With r2SCAN+rVV10, we obtain for SnBr4 adsorbed on α-cristobalite SiO2(101) with 4.9 single silanols per nm² (coverage 0.61 per nm², intact) a shortest adsorbate–surface Sn–O distance of 2.47 angstrom, a minimum H-bond length, surface O-H···Br (H···acceptor distance) of 2.52 angstrom and a maximum adsorption-induced Br–Sn bond length change of 0.046 angstrom.